DFT results

crystal, case, theory, remark, result
a-SiO₂ slab with 4.1 surface OH per nm², "reaction [C4H9O3P]H* + MoCl5 → [C4H9O3P]MoCl4* + HCl at a full inhibitor layer of butylphosphonic acid (bound by BuPO3H2 + OH* → PC4H10O3* + H2O; 3.4 per nm²), 1.45 nm² periodic slab, gas held at 10 Pa", transition-state theory on r2SCAN+rVV10, not checked against measurements; a chelated product may be lower; an unconfirmed saddle; one patch of a glass that a learned potential made; the slab has a lower form; with estimated vibrations, "log10 of the net rate per site in s⁻¹, ignoring competing reactions (250 °C) -0.5; log10 of the net rate per site in s⁻¹, ignoring competing reactions (400 °C) -0.5; log10 of the net rate per site in s⁻¹, ignoring competing reactions (550 °C) -0.5"
a-Si₃N₄ with 4.3 NH₂/nm² and 4.3 NH/nm², "reaction [C4H8O]* + Ru(chd)(CO)3 → [C4H8O]Ru(chd)(CO)2* + CO (Ru(chd)(CO)3 = tricarbonyl(1,3-cyclohexadiene)ruthenium) at a full inhibitor layer of butanal (bound by butanal → C4H8O*; 0.9 per nm²), 1.16 nm² periodic slab, gas held at 10 Pa", transition-state theory on rev-vdW-DF2//r2SCAN+rVV10, "not checked against measurements; a structure isn't fully relaxed; from a constrained structure, not a true saddle; its edge-sharing tetrahedra may be unusually reactive; one patch of a glass that a learned potential made; the final products' energy is unknown; the slab has a lower form; with estimated vibrations", "log10 of the net rate per site in s⁻¹, ignoring competing reactions (150 °C) -40.9; log10 of the net rate per site in s⁻¹, ignoring competing reactions (250 °C) -33.3; log10 of the net rate per site in s⁻¹, ignoring competing reactions (350 °C) -28.1"
amorphous Al2O3 with 7.2 OH per nm², "reaction [C4H9O3P]H* + MoOCl4 → [C4H9O3P]MoOCl3* + HCl at a full inhibitor layer of butylphosphonic acid (bound by BuPO3H2 + OH* → PC4H10O3* + H2O; 5.4 per nm²), 1.11 nm² cell, gas at 10 Pa", transition-state theory on optB88-vdW//r2SCAN+rVV10, "not checked against measurements; a chelated product may be lower; from a constrained structure, not a true saddle; one patch of a glass that a learned potential made; other bonds change too; the reference layer relaxed to a lower form; the slab has a lower form; the true top may be higher; with estimated vibrations", "log10 of the net rate per site in s⁻¹, ignoring competing reactions (250 °C) -6.9; log10 of the net rate per site in s⁻¹, ignoring competing reactions (400 °C) -5.5; log10 of the net rate per site in s⁻¹, ignoring competing reactions (550 °C) -4.5"